First-principles data

r2SCAN meta-GGA run on Ca2Ta2O7 (calcium pyrotantalate) in Cmc2_1 finished: bulk modulus = 101 GPa
r2SCAN+rVV10 shifted to the HSE06 gap run on C4HF3N2O in P2_1/c finished: zero-frequency electronic refractive index = 1.71, high-frequency dielectric constant = 2.94, real part of the complex refractive index at 589 nm = 1.76, long-wavelength birefringence = 0.305, birefringence (λ = 589 nm) = 0.324, Abbe value = 21
r2SCAN meta-GGA run on CuRhAsO6 in P-31c finished: dNN(As–O) = 1.84 Å, dNN(Rh–O) = 1.95 Å, dNN(Cu–O) = 2.06 Å
r2SCAN meta-GGA run on Zr2Co2Ga in Immm finished: elastic tensor component C44 = 37.9 GPa, elastic tensor component C55 = 60.0 GPa, elastic tensor component C66 = 70.8 GPa
r2SCAN meta-GGA run on NaTl3(SeO4)2 in P-3m1 finished: O 2p orbital occupancy per atom = 4.9, centre of gravity of the occupied O 2p states with respect to the top of the valence band = -2.41 eV
r2SCAN+rVV10 run on LiPuBr6 in C2/m finished: Pu 6d orbital occupancy per atom = 2.5, Pu 5f orbital occupancy per atom = 4.9, centre of gravity of the occupied Pu 5f states with respect to the top of the valence band = -1.45 eV, Br 4p orbital occupancy per atom = 5.2, centre of gravity of the occupied Br 4p states with respect to the top of the valence band = -1.41 eV
r2SCAN meta-GGA run on ZnSnAsP in I212121, 119Sn Mössbauer spectrum finished: Sn isomer shift δ (vs. CaSnO3 or SnO2) = 1.73 mm/s, quadrupolar splitting for Sn = 0.13 mm/s, EFG Vzz (Sn) = -1.54 ×10²¹ V/m², EFG asymmetry (Sn) = 0.54
r2SCAN meta-GGA run on ZnVTeO6 in C2/c finished: Zn 3d orbital occupancy per atom = 9.9, centre of gravity of the occupied Zn 3d states with respect to the top of the valence band = -5.61 eV, V 3d orbital occupancy per atom = 2.9, centre of gravity of the occupied V 3d states with respect to the top of the valence band = -3.58 eV, Te 5s orbital occupancy per atom = 0.7, centre of gravity of the occupied Te 5s states with respect to the top of the valence band = -10.82 eV
r2SCAN meta-GGA run on Sr3TbRhO6 in R-3c finished: Tb 5d orbital occupancy per atom = 1.4, centre of gravity of the occupied Tb 5d states with respect to the top of the valence band = -3.42 eV, Rh 4d orbital occupancy per atom = 7.3, centre of gravity of the occupied Rh 4d states with respect to the top of the valence band = -2.40 eV, O 2p orbital occupancy per atom = 5.1, centre of gravity of the occupied O 2p states with respect to the top of the valence band = -2.93 eV
r2SCAN meta-GGA run on NaLiOsCl6 in P-31c finished: electron density-of-states effective mass = 11 m₀, effective density of states at the conduction band edge at 300 K = 8.8e+20 cm⁻³, energy of the next same-spin conduction band above the lowest conduction band = 0.00 eV, hole eff. mass = 12 m₀, DOS effective mass m*_DOS (holes) = 6.5 m₀, hole effective density of states (Nv) at 300 K = 4.2e+20 cm⁻³
r2SCAN meta-GGA run on NiPt6Au in P4/mmm finished: magnetization M = 0.0 μB per atom
r2SCAN meta-GGA run on Sr4InGa2 in R-3m finished: imaginary part of the interband dielectric function at 3 eV = 4.9, imaginary part of the interband dielectric function at 5 eV = 4.3